When Pd3Pb2As [Cmc21] is calculated with r2SCAN+DMFT at 600 K with a fixed double counting, paramagnetic, the band gap of the paramagnetic state from DMFT is 0.0 eV, the DFT+DMFT mass enhancement factor is 1.00, the max. local √⟨m_z²⟩ (DMFT) is 0.74 μ_B and the largest PM-state long-lived site magnetic moment along one axis calculated with DMFT is 0.00 μ_B. We ran r²SCAN on MoCoPt2 [P21/m] and found that its ρ_calc is 15.84 g/cc, its formation energy with respect to competing phases is 98 meV atom⁻¹, its energy of cohesion is 5.62 eV per atom and its D(E_F) is 0.66 per eV per atom. When Th3SiPON [R3m] is calculated with r²SCAN, the ρ_calc is 8.55 g/cc, the formation energy with respect to competing phases is 70 meV atom⁻¹, the energy of cohesion is 6.76 eV per atom and the D(E_F) is 0.06 per eV per atom. We ran r²SCAN on Rb3BaNi2Ir2O12 [R3m] (remark: the magnetic order is undecided) and found that its magnetic moment is 0.35 μB/atom. When K2Na2VMo3O12 [Fmmm] is calculated with r²SCAN, the magnetic moment is 0.03 μB/atom. When Li3Pm2TlSn [R3m] is calculated with r²SCAN, the bulk modulus B is 47 GPa. We ran HSE06 on Mn3MoO6 [R3] and found that its theoretical E_g is 2.25 eV. When MgSnO [C2/m] is calculated with r2SCAN+rVV10, the theoretical E_g is 0.00 eV.